First-principles data

| Compound | Space group | System | Method | Remark | Result |
|---|---|---|---|---|---|
| ordered NbAs0.25P0.75 | Pmm2 | (001) biaxial strain, ε = -1.5% | PBEsol | - | volume 15.7 Å³ per atom |
| As2SiSr | I-42d | - | HLE16 | - | mean electron effective mass 0.49 electron masses |
| ordered Mg0.5Cd0.5Te | P-4m2 | (001) biaxial strain, ε = -1.5% | LDA | - | computed band gap 1.45 eV |
| lanthanum nickel phosphide (La2NiP2) | I4/mmm | - | HSE12 | - | lowest optical phonon at the zone centre (negative if imaginary) 66.58 cm⁻¹ |
| AgCuHgSiTe4 | I-4 | - | HSE06 | - | volume 29.9 Å³ per atom |
| AsO4V | I4_1/amd | - | LDA | - | lowest optical phonon at the zone centre (negative if imaginary) -222.8 cm⁻¹ |
| intermetallic TiMo2Ru | I4/mmm | - | WC | doubtful: it includes the strain energy of another functional's geometry | formation energy -0.22 eV per atom |
| intermetallic Sc2Cu3Ga | R-3m | - | HSE06 | doubtful: it includes the strain energy of another functional's geometry | formation energy -0.35 eV per atom |
| intermetallic SrCaCoAl | Cm | - | PBEsol | - | volume 28.4 Å³ per atom |
| hafnium vanadium phosphide (Hf3VP4) | P3m1 | - | SevenNet-l3i5 (machine-learned potential) | - | shear modulus (Hill average) 54.32 GPa; Young's modulus (Hill average) 144.2 GPa; elastic constant C11 191.1 GPa; elastic constant C12 102.6 GPa; elastic constant C13 123.1 GPa; elastic constant C33 170.2 GPa |
| sodium scandium sulfide (NaScS2) | R3m | - | PBEsol | - | elastic constant C13 24.20 GPa; elastic constant C33 102.2 GPa; elastic constant C44 17.54 GPa; Poisson's ratio (Hill average) 0.275; longitudinal speed of sound in a polycrystal 5.861 km/s; transverse speed of sound in a polycrystal 3.265 km/s |
| molybdenum cobalt silicide (MoCo3Si4) | R3 | - | GFN1-xTB (tight binding) | - | lowest optical phonon at the zone centre (negative if imaginary) 82.00 cm⁻¹ |
| intermetallic Ni3PdIn8 | Pm-3m | - | HSE06 | - | volume 20.2 Å³ per atom |
| CuGdOSe | P4/nmm | +1.5% uniaxial strain parallel to [100] | HSE06 | - | lowest optical phonon at the zone centre (negative if imaginary) 50.74 cm⁻¹ |
| cadmium zinc telluride (CdZn5Te6) | R3m | - | PBEsol | - | bulk modulus 48 GPa |
| intermetallic Mg2Cu | P6_3/mmc | lattice fixed to that of Mg2Pd | LDA | - | density of states within about 0.2 eV of the Fermi level 0.307 states/eV per atom |